| crystal | symmetry | theory | remark | energy of mixing from HfTiO and HfZrO in the P2/m structure [meV/atom] |
|---|---|---|---|---|
| monoclinic ordered HfZr0.5Ti0.5O | C2/m | LAK | doubtful: it includes the strain energy of another functional's geometry | 27.69 |